First-principles data

r2SCAN gives CaLaGa₄ in P6/mmm (spin-orbit: if heavy) a phonon-limited resistivity at 300 K along the best direction of 41.47 μΩ cm, a ratio of the highest to the lowest resistivity by direction of 2.49, a phonon-limited resistivity at 77 K by Ziman's formula in r2SCAN, with any correction for spin-orbit coupling of 10.18 μΩ cm, a rise of the phonon-limited resistivity with temperature at 300 K in r2SCAN, with any correction for spin-orbit coupling of 0.348 % per K, a Drude lifetime of the electrons at 300 K in r2SCAN, with any correction for spin-orbit coupling of 10.0 fs and a plasma energy in r2SCAN, with any correction for spin-orbit coupling of 3.08 eV.
Boltzmann equation in r²SCAN predicts that B₂O₃ in Aea2 (temperature: 300) has a mean lattice thermal conductivity in r2SCAN at 300 K of 60.5 W/(m K), a lattice thermal conductivity in its worst direction at 300 K by the Boltzmann equation in r2SCAN of 55.00 W/(m K), a ratio of the best direction's lattice thermal conductivity to the worst's at 300 K by the Boltzmann equation in r2SCAN of 1.16, a mean width of the phonons, as a share of their frequency, at 300 K by the Boltzmann equation in r2SCAN of 0.57 % and a share of the lattice thermal conductivity that is tunnelling between modes at 300 K by the Boltzmann equation in r2SCAN of 0.66 %. Experiment gives B2O3 (amorphous) a thermal conductivity of 0.52 W/(m K) (298 K, hot-wire).
r2SCAN predicts that Ag₂InAlSe₄ in I-4 has a formation energy of -0.64 eV per atom.
r2SCAN predicts that CaC₅ in C2/m (spin-unpolarized) has a formation energy of -0.04 eV per atom.
HSE06 gives LiCuSn₂Te₃ in R3m a calculated band gap of 0.70 eV.
r²SCAN+U predicts that 3R-CuInO₂ has a net magnetic moment of 0.00 μB per atom.
r²SCAN+U predicts that CuO in P2/m has a density of 6.15 g/cm³ and an energy above competing phases of -148 meV/atom. Experimentally, CuO (tenorite, C2/c) has a density of 6.5 g/cm³.
HSE06 predicts that BeGeP2 in I-42d has a calculated least direct gap of 1.92 eV and a calculated band gap with spin-orbit coupling of 1.58 eV.
HSE06 gives Ca₂AuO₃ in C2/m a calculated band gap of 2.26 eV.
r2SCAN predicts that La₂FeN₂ in I4/mmm has a shear modulus of 63 GPa and a Young's modulus of 159 GPa.
r2SCAN gives CaZr(BO₃)₂ in R-3 a share of the positive part of the expansion at 300 K that modes with a negative Grüneisen parameter cancel, by r2SCAN of 7 % and a mean linear thermal expansion at 300 K in the full quasi-harmonic approximation by r2SCAN of 6.0 10⁻⁶/K.
Boltzmann equation in PET-MAD, on a structure that the potential relaxed and DFT didn't gives NaLa₆In₃Te₁₄ in P3 (temperature: 300) a share of the lattice thermal conductivity that is tunnelling between modes at 300 K by the Boltzmann equation in a learned potential of 27.15 %, a share of the heat-carrying phonons' scattering that is by four-phonon collisions at 300 K by the Boltzmann equation in a learned potential of 5.9 %, a free path beyond which half of the heat is carried at 300 K by the Boltzmann equation in a learned potential of 17.4 nm, a lattice thermal conductivity along a at 300 K by the Boltzmann equation in a learned potential of 0.50 W/(m K), a lattice thermal conductivity along b at 300 K by the Boltzmann equation in a learned potential of 0.50 W/(m K) and a lattice thermal conductivity along c at 300 K by the Boltzmann equation in a learned potential of 0.57 W/(m K).
HSE06 predicts that Sr2H2O in P-3m1 has a calculated band gap of 3.42 eV.
strained cells' stresses (r²SCAN) gives Ra3GaN3 in Pnma (temperature: 900, bands: hse06, carriers: electrons, doping: 19) a longitudinal modulus, as AMSET was given it of 50 GPa.
r²SCAN+rVV10 gives Ga₂GeSe(110) in I-42d an ionization potential of 5.07 eV.
r2SCAN gives Ra₂HfO₄ in I4/mmm a formation energy of -3.30 eV per atom.
r2SCAN gives CaNd₃Sc₄Te₈ in R-3m a bulk modulus of 61 GPa.
PBEsol predicts that ScHfNb₄(11-20) in P-3m1 has a surface energy of 2.01 J/m².
phonons alone in r²SCAN, at 300 K predicts that YNiGa₂ in Cmcm (spin-orbit: if heavy) has a phonon-limited resistivity at 300 K in r2SCAN, with any correction for spin-orbit coupling of 22.87 μΩ cm and a mean free path of electrons at 300 K in r2SCAN, with any correction for spin-orbit coupling of 8.4 nm.
Boltzmann equation in PET-MAD, on a structure that the potential relaxed and DFT didn't, with Hg's mass set to 24 predicts that HgAs₂O₆ in P-31m (temperature: 300, grain: 50, mass of: Hg, mass: 24.0) has a mean lattice thermal conductivity in grains of 50 nm at 300 K by the Boltzmann equation in a learned potential, with one element's mass changed of 8.10 W/(m K).
r2SCAN predicts that Hf₆Co₂O in C2/m has a density of 12.95 g/cm³, an energy above competing phases of 44 meV/atom, a cohesive energy of 6.41 eV/atom and a states at Fermi level of 0.60 per eV per atom.
derived from AMSET without the carriers' screening of phonons (r²SCAN's bands fitted to HSE06's, with spin-orbit coupling), and from the phonons' Boltzmann equation (r²SCAN+rVV10) predicts that Cu₂AuTaTe₄ in P-42m (temperature: 300) has a peak figure of merit with electrons at 900 K for the lattice scaled from 300 K of 1.31.
r²SCAN+U gives NiPtO3 in R3c (temperature: 300) a share of the heat-carrying phonons' scattering that is by four-phonon collisions at 300 K by the Boltzmann equation in r2SCAN+U of 2.5 % and a free path beyond which half of the heat is carried at 300 K by the Boltzmann equation in r2SCAN+U of 242.9 nm.
r2SCAN predicts that Pb₂Sn₂Sb₂Te in R-3m has a volume of 32.1 Å³ per atom.